Relaxed structures from a DFT study of CHOH adsorbed on Rh(111) precovered with 1.3 acac per nm²

They can include metastable forms and reference structures, such as a clean host or a free molecule. Learned potentials proposed many of the starting structures, and made any amorphous part.

A slab (C11H16O5Rh100), relaxed in rev-vdW-DF2 with the first 50 atoms held:
132
Lattice="13.4753 0 0 -6.7377 11.67 0 0 0 25" pbc="T T F"
Rh 0 1.556 6
Rh 2.695 1.556 6
Rh 5.39 1.556 6
Rh 8.085 1.556 6
Rh 10.78 1.556 6
Rh -1.347 3.89 6
Rh 1.348 3.89 6
Rh 4.043 3.89 6
Rh 6.738 3.89 6
Rh 9.433 3.89 6
Rh -2.695 6.224 6
Rh 0 6.224 6
Rh 2.695 6.224 6
Rh 5.39 6.224 6
Rh 8.085 6.224 6
Rh -4.043 8.558 6
Rh -1.347 8.558 6
Rh 1.348 8.558 6
Rh 4.043 8.558 6
Rh 6.738 8.558 6
Rh -5.39 10.892 6
Rh -2.695 10.892 6
Rh 0 10.892 6
Rh 2.695 10.892 6
Rh 5.39 10.892 6
Rh 1.348 0.778 8.2
Rh 4.043 0.778 8.2
Rh 6.738 0.778 8.2
Rh 9.433 0.778 8.2
Rh 12.128 0.778 8.2
Rh 0 3.112 8.2
Rh 2.695 3.112 8.2
Rh 5.39 3.112 8.2
Rh 8.085 3.112 8.2
Rh 10.78 3.112 8.2
Rh -1.347 5.446 8.2
Rh 1.348 5.446 8.2
Rh 4.043 5.446 8.2
Rh 6.738 5.446 8.2
Rh 9.433 5.446 8.2
Rh -2.695 7.78 8.2
Rh 0 7.78 8.2
Rh 2.695 7.78 8.2
Rh 5.39 7.78 8.2
Rh 8.085 7.78 8.2
Rh -4.043 10.114 8.2
Rh -1.347 10.114 8.2
Rh 1.348 10.114 8.2
Rh 4.043 10.114 8.2
Rh 6.738 10.114 8.2
Rh 8.079 0.006 10.344
Rh 4.044 2.333 10.349
Rh -1.353 6.995 10.344
Rh 10.788 0.004 10.396
Rh 1.341 2.327 10.351
Rh 6.743 2.332 10.351
Rh 9.435 2.337 10.369
Rh 12.116 2.32 10.36
Rh -0.003 4.661 10.351
Rh 2.694 4.671 10.354
Rh 5.402 4.674 10.356
Rh 8.109 4.664 10.422
Rh 10.781 4.659 10.359
Rh 1.321 6.989 10.399
Rh 4.042 7.023 10.382
Rh 6.751 7.003 10.383
Rh 9.428 6.973 10.394
Rh -2.7 9.329 10.353
Rh 0.001 9.339 10.351
Rh 2.697 9.346 10.353
Rh 5.415 9.333 10.394
Rh 8.084 9.328 10.358
Rh -6.722 11.657 10.382
Rh -4.046 11.663 10.353
Rh -1.375 11.655 10.402
Rh 8.062 1.532 12.51
Rh 0.003 1.566 12.512
Rh 2.704 1.606 12.514
Rh 5.39 1.571 12.526
Rh -1.313 3.878 12.546
Rh 1.368 3.885 12.514
Rh 4.051 3.892 12.527
Rh 6.722 3.868 12.528
Rh 2.679 6.206 12.529
Rh 5.366 6.195 12.519
Rh -2.666 6.291 12.531
Rh 4.031 8.507 12.549
Rh -4.025 8.564 12.528
Rh -1.319 8.604 12.503
Rh 1.33 8.557 12.531
Rh 0.013 10.892 12.527
Rh 10.791 1.584 12.566
Rh -0.011 6.232 12.61
Rh 8.099 6.215 12.582
Rh -2.717 10.914 12.607
Rh 2.686 10.871 12.618
Rh 5.37 10.874 12.629
Rh -5.403 10.962 12.553
Rh 9.449 3.867 12.722
Rh 6.769 8.546 12.727
C 4.007 10.418 14.105
O -1.465 5.934 14.258
O -4.167 10.581 14.257
H 4.023 9.288 14.366
C -1.667 4.578 14.495
C -4.348 9.224 14.493
O 10.627 1.89 14.618
O 7.925 6.494 14.615
C 10.352 4.275 14.654
C 7.678 8.894 14.67
C 9.833 2.952 14.81
C 7.186 7.561 14.859
H 10.608 0.385 15.129
H 9.745 5.089 15.073
H 7.089 9.697 15.133
H 8.018 1.845 15.19
H 0.335 4.265 15.239
H 5.335 6.515 15.242
H -2.325 8.908 15.189
O 3.972 11.051 15.283
C -0.699 4.001 15.506
C -3.356 8.658 15.485
C 8.574 2.706 15.598
H -0.794 2.909 15.559
H 7.921 3.589 15.604
H -3.451 7.568 15.557
C 5.956 7.308 15.692
H 5.351 8.212 15.835
H -0.921 4.429 16.501
H -3.549 9.105 16.478
H 8.854 2.458 16.638
H 6.288 6.945 16.681

A slab (C11H16O5Rh100), relaxed in rev-vdW-DF2 with the first 50 atoms held:
132
Lattice="13.4753 0 0 -6.7377 11.67 0 0 0 25" pbc="T T F"
Rh 0 1.556 6
Rh 2.695 1.556 6
Rh 5.39 1.556 6
Rh 8.085 1.556 6
Rh 10.78 1.556 6
Rh -1.347 3.89 6
Rh 1.348 3.89 6
Rh 4.043 3.89 6
Rh 6.738 3.89 6
Rh 9.433 3.89 6
Rh -2.695 6.224 6
Rh 0 6.224 6
Rh 2.695 6.224 6
Rh 5.39 6.224 6
Rh 8.085 6.224 6
Rh -4.043 8.558 6
Rh -1.347 8.558 6
Rh 1.348 8.558 6
Rh 4.043 8.558 6
Rh 6.738 8.558 6
Rh -5.39 10.892 6
Rh -2.695 10.892 6
Rh 0 10.892 6
Rh 2.695 10.892 6
Rh 5.39 10.892 6
Rh 1.348 0.778 8.2
Rh 4.043 0.778 8.2
Rh 6.738 0.778 8.2
Rh 9.433 0.778 8.2
Rh 12.128 0.778 8.2
Rh 0 3.112 8.2
Rh 2.695 3.112 8.2
Rh 5.39 3.112 8.2
Rh 8.085 3.112 8.2
Rh 10.78 3.112 8.2
Rh -1.347 5.446 8.2
Rh 1.348 5.446 8.2
Rh 4.043 5.446 8.2
Rh 6.738 5.446 8.2
Rh 9.433 5.446 8.2
Rh -2.695 7.78 8.2
Rh 0 7.78 8.2
Rh 2.695 7.78 8.2
Rh 5.39 7.78 8.2
Rh 8.085 7.78 8.2
Rh -4.043 10.114 8.2
Rh -1.347 10.114 8.2
Rh 1.348 10.114 8.2
Rh 4.043 10.114 8.2
Rh 6.738 10.114 8.2
Rh 0 0.003 10.35
Rh 4.043 2.329 10.348
Rh -0.002 4.658 10.349
Rh -5.385 9.333 10.35
Rh 10.775 0.009 10.395
Rh 1.37 2.311 10.395
Rh 6.727 2.316 10.388
Rh 9.427 2.329 10.372
Rh 12.123 2.321 10.364
Rh 8.112 4.645 10.387
Rh -2.69 4.659 10.36
Rh 2.693 4.668 10.352
Rh 5.398 4.668 10.355
Rh -4.023 6.982 10.386
Rh -1.345 7.013 10.373
Rh 1.318 6.993 10.398
Rh 4.037 7.021 10.383
Rh 6.747 6.995 10.358
Rh -2.679 9.327 10.361
Rh 0.002 9.349 10.374
Rh 2.686 9.348 10.354
Rh 5.39 9.35 10.355
Rh -4.044 11.664 10.356
Rh -1.348 11.664 10.36
Rh 1.325 11.667 10.382
Rh 0.021 1.541 12.522
Rh 8.071 1.548 12.513
Rh 5.388 1.633 12.547
Rh -1.317 3.87 12.54
Rh 1.367 3.89 12.516
Rh 4.044 3.941 12.517
Rh 6.743 3.912 12.528
Rh 2.679 6.213 12.531
Rh 5.401 6.22 12.524
Rh 8.082 6.226 12.527
Rh 1.353 8.547 12.517
Rh 4.044 8.51 12.548
Rh 6.755 8.543 12.52
Rh -4.074 8.572 12.513
Rh -5.435 10.876 12.52
Rh -2.732 10.88 12.536
Rh 2.709 1.566 12.615
Rh 10.796 1.585 12.566
Rh -0.009 6.215 12.6
Rh -2.703 6.286 12.552
Rh -1.36 8.597 12.568
Rh 2.712 10.871 12.618
Rh 5.385 10.873 12.644
Rh 9.448 3.889 12.743
Rh -0.004 10.9 12.7
C 4.029 10.418 14.12
O -1.453 5.915 14.24
O 4.171 1.243 14.251
H 4.084 9.295 14.393
C -1.655 4.567 14.494
C -2.374 11.555 14.482
O 10.634 1.893 14.621
O -1.163 8.844 14.589
C 10.365 4.274 14.672
C -0.919 11.237 14.651
C 9.843 2.954 14.825
C -0.434 9.902 14.857
H 6.396 0.365 15.135
H 10.61 0.4 15.122
H 9.786 5.09 15.125
H 8.031 1.852 15.189
H 0.354 4.252 15.22
H -4.38 11.238 15.222
H 1.36 8.797 15.295
O 3.964 11.067 15.289
C -0.679 3.997 15.501
H -3.246 9.886 15.544
C -3.345 10.978 15.491
C 8.595 2.694 15.624
H -0.778 2.906 15.567
H 7.94 3.575 15.664
C 0.79 9.651 15.696
H 1.445 10.528 15.764
H -0.888 4.439 16.493
H -3.127 11.408 16.486
H 8.885 2.411 16.652
H 0.454 9.371 16.71

A slab (C11H16O5Rh100), relaxed in rev-vdW-DF2 with the first 50 atoms held:
132
Lattice="13.4753 0 0 -6.7377 11.67 0 0 0 25" pbc="T T F"
Rh 0 1.556 6
Rh 2.695 1.556 6
Rh 5.39 1.556 6
Rh 8.085 1.556 6
Rh 10.78 1.556 6
Rh -1.347 3.89 6
Rh 1.348 3.89 6
Rh 4.043 3.89 6
Rh 6.738 3.89 6
Rh 9.433 3.89 6
Rh -2.695 6.224 6
Rh 0 6.224 6
Rh 2.695 6.224 6
Rh 5.39 6.224 6
Rh 8.085 6.224 6
Rh -4.043 8.558 6
Rh -1.347 8.558 6
Rh 1.348 8.558 6
Rh 4.043 8.558 6
Rh 6.738 8.558 6
Rh -5.39 10.892 6
Rh -2.695 10.892 6
Rh 0 10.892 6
Rh 2.695 10.892 6
Rh 5.39 10.892 6
Rh 1.348 0.778 8.2
Rh 4.043 0.778 8.2
Rh 6.738 0.778 8.2
Rh 9.433 0.778 8.2
Rh 12.128 0.778 8.2
Rh 0 3.112 8.2
Rh 2.695 3.112 8.2
Rh 5.39 3.112 8.2
Rh 8.085 3.112 8.2
Rh 10.78 3.112 8.2
Rh -1.347 5.446 8.2
Rh 1.348 5.446 8.2
Rh 4.043 5.446 8.2
Rh 6.738 5.446 8.2
Rh 9.433 5.446 8.2
Rh -2.695 7.78 8.2
Rh 0 7.78 8.2
Rh 2.695 7.78 8.2
Rh 5.39 7.78 8.2
Rh 8.085 7.78 8.2
Rh -4.043 10.114 8.2
Rh -1.347 10.114 8.2
Rh 1.348 10.114 8.2
Rh 4.043 10.114 8.2
Rh 6.738 10.114 8.2
Rh 8.086 0.012 10.341
Rh -1.35 6.997 10.348
Rh -5.388 9.335 10.349
Rh 0.003 9.342 10.346
Rh 2.698 0 10.361
Rh 5.392 0.021 10.368
Rh 10.784 0.01 10.393
Rh 1.368 2.314 10.389
Rh 4.039 2.324 10.372
Rh 6.729 2.327 10.382
Rh 9.437 2.341 10.369
Rh 12.129 2.319 10.367
Rh -2.693 4.667 10.362
Rh -0.002 4.653 10.355
Rh 2.691 4.66 10.354
Rh 5.394 4.661 10.354
Rh 8.111 4.651 10.388
Rh -4.029 7.019 10.43
Rh 1.319 6.982 10.398
Rh 4.034 7.015 10.382
Rh 6.746 6.994 10.356
Rh -2.693 9.342 10.351
Rh 2.692 9.343 10.352
Rh 5.391 9.349 10.356
Rh -6.716 11.668 10.378
Rh 0.001 1.541 12.516
Rh 8.084 1.53 12.504
Rh 1.36 3.881 12.519
Rh 4.043 3.913 12.518
Rh 6.74 3.898 12.525
Rh 2.676 6.202 12.529
Rh 5.387 6.201 12.525
Rh 8.071 6.214 12.528
Rh 1.325 8.548 12.526
Rh 4.028 8.499 12.55
Rh 6.715 8.508 12.511
Rh -1.323 8.59 12.5
Rh -2.671 10.883 12.534
Rh 0.032 10.878 12.509
Rh 5.403 1.551 12.594
Rh 10.788 1.584 12.567
Rh -1.324 3.877 12.552
Rh -0.017 6.221 12.61
Rh -2.695 6.308 12.557
Rh -4.068 8.586 12.604
Rh -5.475 10.847 12.552
Rh 2.688 10.857 12.621
Rh 5.357 10.867 12.639
Rh 2.697 1.543 12.719
Rh 9.441 3.887 12.732
C 4.011 10.403 14.121
O -1.482 5.925 14.263
O -4.498 9.986 14.256
H 4.066 9.281 14.396
C -1.688 4.571 14.502
C -3.425 10.837 14.489
O 5.044 1.595 14.614
O 10.616 1.889 14.619
C 2.854 0.581 14.656
C 10.331 4.269 14.669
C 3.749 1.688 14.844
C 9.813 2.943 14.813
H 10.571 0.385 15.116
H 1.861 0.679 15.118
H 9.742 5.08 15.118
H 7.991 1.825 15.151
H 3.737 3.81 15.24
H -2.134 9.261 15.212
H 0.308 4.29 15.255
O 3.934 11.054 15.284
C -0.721 4.001 15.518
C -2.43 10.286 15.487
H -1.536 10.922 15.536
C 8.548 2.674 15.585
H -0.799 2.907 15.561
H 7.888 3.551 15.61
C 3.322 2.88 15.662
H 2.23 2.965 15.729
H -0.955 4.418 16.515
H -2.903 10.252 16.486
H 8.82 2.396 16.619
H 3.737 2.763 16.679
